Simulation summary

Within MS2, ditungsten boride (I4/mcm) ((110) biaxial strain, ε = -0.75%) is found to have a N(E) within ~0.2 eV of EF of 0.564 states/eV per atom.